First-principles data

At the r2SCAN level, Ir migration by the interstitial mechanism in ZrSi2 in Cmcm (axes c < a < b) (remark: not checked against measurements) shows an Em along [100] of 3.39 eV, an upper estimate of the hopping barrier for two-dimensional migration within the (010) plane of 3.45 eV, an upper bound on the migration barrier for three-dimensional diffusion of 6.11 eV and a solution energy at the highest saddle point, relative to bulk Ir of 2.14 eV.

At the PBEsol level, diffusion of interstitial Ge in HfSiO4 (hafnium(IV) silicate) in I41/amd (path: the lowest for long-range travel along one line, charge +4) (remark: depends on the cell's size; not checked against measurements) shows a barrier height for migration of 1.08 eV.

According to PBEsol, diffusion of interstitial Si in cubic zinc monosulfide (path: the lowest for long-range travel, charge 0) (remark: a doubtful electronic state; not checked against measurements) has a barrier height for migration of 0.56 eV.

According to RPBE, diffusion of the Al vacancy along the coincidence interface of Al-terminated θ-CuAl2(001) with N-terminated WC-type TaN(0001) (matched at 3:15 surface cells, rotated by 15°, TaN strained by 0.1% and -3.7%) (remark: the same calculation in r2SCAN missed its lab check; an idealized interface) has an activation energy for migration along [010] of 1.28 eV, an activation energy for migration along [-100] of 1.28 eV, an excess migration barrier over bulk for the easiest direction of 0.77 eV and a migration barrier in the easiest direction minus the bulk's, plus the segregation energy of -0.34 eV.

At the r2SCAN level, diffusion of the pair of substitutional Ti and a vacancy on Rh sites along the Σ5 (310)[001] symmetric tilt grain boundary in CsCl-type RhAl (remark: not checked against measurements) shows an activation energy for migration along [001] of 1.52 eV.

At the RPBE on r²SCAN geometries level, In migration by the interstitial mechanism in MoN in Pnma (axes b < c < a) (remark: not checked against measurements; the perfect host can distort, which makes this less sure) shows an Em along [010] of 3.03 eV, an upper bound on the migration barrier for three-dimensional diffusion of 3.14 eV, a solution energy at the highest saddle point, relative to bulk In of 13.46 eV, an energy of the true interstitial relative to the lowest-energy configuration, in which it occupies a host site of 2.87 eV and an interstitial migration energy Em along a path that never takes a substitutional site of 0.60 eV.

According to RPBE, diffusion of the pair of substitutional Cl and a vacancy on Si sites along the (211) twin boundary in C11b MoSi2 (remark: not checked against measurements) has an activation energy for migration along [1-20] of 2.21 eV, an activation energy for migration along [21-5] of 2.21 eV and an excess migration barrier over bulk for the easiest direction of 0.84 eV.

At the RPBE on r²SCAN geometries level, Ru diffusion via vacancies in NbSi2 (niobium disilicide) in P6222 (occupying the Nb lattice site, associated with a missing Nb atom) (remark: not checked against measurements; an upper bound; activation energies built on it missed their lab check) shows an Em along [001] of 4.87 eV, an upper bound on the migration barrier for three-dimensional diffusion of 5.21 eV and an energy of the highest solute–vacancy exchange transition state above the lowest-energy solute–vacancy pair of 4.01 eV.